Computed values

Crystal & Space group & Functional & Remark & Hole conductivity effective mass (directional harmonic mean) [m_e] \\
\hline
Cs3NbO4 & Imm2 & hybrid DFT (HSE06) & doubtful & 5.171 \\
C4H12I2CuN20 & P4nc & DFT (LDA) & doubtful: the gap is so narrow that the bands may be inverted & 1.055 \\